Q: What does r2SCAN give for F interstitial in an Ru(0001)-electroded amorphous Al$_{2}$O$_{3}$ stack (embedded 3.5 Å in the electrode at interface 2, 10.5×10¹³ cm⁻²) (remark: one site in one model; not checked against measurements)?
A: The formation energy at the electrode's Fermi level (against F2 molecules) is 2.66 eV.

Task: estimate the LAK result for substitutional C at the O site in an amorphous Al$_{2}$O$_{3}$ stack between TiN(001) electrodes with 5.2 extra O/nm² (8.7 angstrom from the electrode's outer atomic plane at interface no. 1, inside non-crystalline Al$_{2}$O$_{3}$, bonding partners 3 Al, 8.6×10¹³ per square centimetre) (remark: one site in one model; includes another atom's leaving its site; includes a wider rearrangement of the stack; a lone defect's would differ; not checked against measurements).
Answer: formation energy at the electrode's Fermi level (against graphite and O2 molecules) 8.78 eV

Q: What does LAK give for H on O's site in a stack of amorphous ZrO2 between TiN(001) electrodes with 5.2 more O per nm² (1.9 Å from the electrode's outer plane at interface 1, at a site bonded to 1 Ti + 2 Zr, 8.6×10¹³ per cm²) (remark: one site in one model; includes a wider rearrangement of the stack; not checked against measurements)?
A: The formation energy at the electrode's Fermi level (against H2 molecules and O2 molecules) is 4.53 eV.